Calculated properties

Compound; Space group; Case; Theory; Remark; Net spin on the atom (in its Voronoi cell) [electrons]
diamond cubic Si; Fd-3m; Al on Si's site next to interstitial O, charge 0, spin 1/2, about Cs symmetry, nucleus: Si with 4 Si at 2.31 to 2.36 Å, 2.31 Å from the atom with the most spin; DD-PBE0 on HSE06 geometries; "this charge is never the stable one; probably depends on the cell's size; sensitive to the k-mesh"; 0.034